DFT-r2SCAN gives an AlZn<sub>2</sub>Ni<sub>4</sub>Ge(0001) slab in R-3m, #166 (treated as non-magnetic) a surface energy per unit area of 1.57 J/m². r²SCAN+rVV10 predicts that a 1T-platinum ditelluride(0001) slab has a surface energy per unit area of 0.27 J/m². r²SCAN+rVV10 gives a NiBiSe(010) slab in Pmn2<sub>1</sub>, #31 a surface energy per unit area of 0.68 J/m². r²SCAN+rVV10 gives a NbAcO<sub>4</sub>(11-1) slab in P2/c, #13 a surface energy per unit area of 0.85 J/m². DFT-r2SCAN predicts that a RuSn<sub>16</sub>Zr<sub>6</sub>InO<sub>48</sub>(11-20) slab in P-31m, #162 has a surface energy per unit area of 1.36 J/m². DFT-r2SCAN gives the (01-1) surface of Mg8Cd8Sn16P31N in P1 a surface energy per unit area of 0.78 J/m². DFT-r2SCAN gives a TaTiSc<sub>4</sub>C<sub>5</sub>(131) slab in Cm, #8 a surface energy per unit area of 1.48 J/m². DFT-r2SCAN predicts that a Ta<sub>4</sub>ScGe<sub>3</sub>(101) slab in I4/mcm, #140 has a surface energy per unit area of 2.03 J/m². r²SCAN+rVV10 predicts that a ScAcS<sub>3</sub>(101) slab in Pnma, #62 has a surface energy per unit area of 0.95 J/m². DFT-r2SCAN predicts that a Sr<sub>32</sub>Ge<sub>8</sub>N<sub>31</sub>Cl(-111) slab in P1, #1 (remark: may be polar) has a surface energy per unit area of 0.70 J/m². DFT-r2SCAN gives the (111) surface of Zn15Sn8GeSi8As32 in P-4 a surface energy per unit area of 0.70 J/m². DFT-r2SCAN gives a GdFeO3-type PaNaO<sub>3</sub>(121) slab a surface energy per unit area of 1.06 J/m². DFT-r2SCAN gives a Pb<sub>17</sub>K<sub>14</sub>O<sub>24</sub>(101) slab in P1, #1 a surface energy per unit area of 0.41 J/m². DFT-r2SCAN gives an Al<sub>7</sub>Ag<sub>5</sub>Ca(110) slab in Imm2, #44 a surface energy per unit area of 0.98 J/m². r²SCAN+rVV10 gives an In<sub>2</sub>Ag<sub>2</sub>SeS<sub>3</sub>(20-1) slab in C2, #5 a surface energy per unit area of 0.53 J/m². DFT-r2SCAN gives a TaMnMg<sub>4</sub>N<sub>6</sub>(010) slab in Fdd2, #43 a surface energy per unit area of 1.11 J/m². DFT-PBEsol gives a Nb<sub>6</sub>O(11-1) slab in C2/m, #12 a surface energy per unit area of 2.52 J/m². DFT-r2SCAN gives an AlZnLiSb<sub>2</sub>(100) slab in P-4m2, #115 a surface energy per unit area of 0.52 J/m². DFT-r2SCAN predicts that an In<sub>4</sub>Hf<sub>8</sub>N<sub>5</sub>(0001) slab in P-3m1, #164 has a surface energy per unit area of 0.94 J/m². DFT-r2SCAN predicts that a Ta<sub>4</sub>SiS<sub>2</sub>(110) slab in I4/mcm, #140 has a surface energy per unit area of 0.50 J/m². DFT-r2SCAN gives a ZrCuRbS<sub>3</sub>(201) slab in Pnma, #62 a surface energy per unit area of 0.48 J/m². r²SCAN+rVV10 predicts that a NaSiSe<sub>2</sub>(001) slab in P-1, #2 has a surface energy per unit area of 0.30 J/m². DFT-r2SCAN gives a double perovskite SFWO(11-2) slab a surface energy per unit area of 1.10 J/m². DFT-r2SCAN gives a Nb<sub>12</sub>KC<sub>8</sub>Se<sub>8</sub>(0001) slab in P3m1, #156 a surface energy per unit area of 0.19 J/m².